Q: What does r2SCAN-D4//ωB97X-D3(BJ) give for the gas-phase dissociative ionization e⁻ + NiMe2(cod) → NiMe(cod) + CH3⁺ + 2 e⁻ (cod: 1,5-cyclooctadiene) (remark: not checked against measurements)?
A: The thermochemical threshold at 0 K is 12.16 eV.

Task: estimate the ωB97M-V/SMD//B3LYP-D4 result for the rupture of the Si–N linkage upon H$_2$F$_3$⁻ attack on Si(OH)F$_2$–NHSiH$_3$ (a molecular model of silicon nitride) in aqueous media (3 added explicit waters, c(etchant) = 1 mol/L, along the associative path) (remark: this method missed its lab check; ωB97M-V's Si-N barriers are far below those from measured etch rates).
Answer: maximum Gibbs energy rise from the reactants or any minimum to a later transition state at 25 °C 23.9 kJ/mol, base-10 logarithm of the per-bond Eyring rate in s⁻¹ at 25 °C and an etchant concentration of 1 mol L⁻¹ 8.6 and Eyring log(k$_2$/M⁻¹ s⁻¹) per bond at 25 °C and infinite dilution 8.6

Q: What does HSE06 on r2SCAN+rVV10 geometries give for zinc blende Al0.67Sc0.33N with Zn on 2.08% of the cation sites and Si on 2.08% of the cation sites (stress-free, one quasi-random Al30Sc16SiZnN48 cell) (remark: this method missed its lab check)?
A: The calculated band-gap energy (counting any defect levels) is 3.53 eV.

Task: estimate the r2SCAN on HSE06 geometries result for a Cr dopant on a Ti site in anatase (TiO$_2$) (charge +2, spin 1, about Cs symmetry, nucleus: O with 1 Cr at 1.62 Å and 2 Ti at 2.18 to 2.30 Å, 1.62 Å from the atom with the most spin) (remark: a lower, rearranged state exists; the ground state is unsure).
Answer: e²qQ/h for ¹⁷O 1.25 MHz and Voronoi spin population of the atom -0.130 electrons

Q: What does LC-ωPBE-D3(BJ)/SMD//B3LYP-D4 give for Si–O bond cleavage in Si(OSiH$_3$)(OH)$_2$-OSiH$_3$ (a cluster model of SiO$_2$) by OH⁻ in aqueous solution (4 added explicit waters, c(etchant) = 1 mol/L, along the associative path) (remark: this method missed its lab check; the change with temperature is unreliable)?
A: The base-10 logarithm of the per-bond Eyring rate in s⁻¹ at 80 °C and an etchant concentration of 1 mol L⁻¹ is 2.3.

Task: estimate the optB88-vdW//rev-vdW-DF2 result for Si3H8 adsorbed on Si-terminated MnP-type RhSi(011) (axes b < a < c) precovered with 12.6 Si per nm² (1.58 nm² cell) (remark: the same calculation in rev-vdW-DF2 missed its lab check on clean surfaces; an adsorbed state may be short-lived; it may split as it lands; the search may have missed a lower arrangement of the layer; it binds differently on the clean surface).
Answer: change in E$_{ads}$ with respect to the pristine surface (positive = less strongly bound) 0.19 eV

Task: estimate the finite-field PBEsol result for those unreacted S-H bonds that were held in place (2 per cell) around the step S-H* + SiMe3(NMe2) → S-SiMe3* + HNMe2 on fully passivated Ge(100)-2×1 with one SH on each dimer atom along one side of the row and one H on each along the other (1.3 nm² surface cell) (remark: not checked against measurements; each bond is taken as a local mode).
Answer: ΣI_IR of their stretches (before the step, E ∥ surface normal) 0.0 km/mol

Q: What does HISS give for a phosphorus vacancy near the interface of HfO$_2$ with the In-terminated (001) surface of InP (2.0 Å into the InP from interface 2, the lower cation-terminated (001) face of InP against HfO2, at a site bonded to 4 In) (remark: one site in one model; a metastable level in HSE06; the defect moves or rebonds away from this site; not converged with the cell's size; the same calculation in HSE06 missed its lab check)?
A: The thermodynamic charge transition level ε(-2/-3) referenced to the InP valence band maximum is 1.68 eV.